clinopyroxene ZnSiO3 in C2/c, at 600 K
functional: r²SCAN
lattice thermal conductivity along the a axis: 1.4 W m-1 K-1
b-direction phonon thermal conductivity kph: 1.3 W m-1 K-1
κph ∥ c: 3.3 W m-1 K-1

AlB2-type TiB2 in P6/mmm, B 1s photoelectron line
functional: HSE06
binding energy with respect to EF: 187.79 eV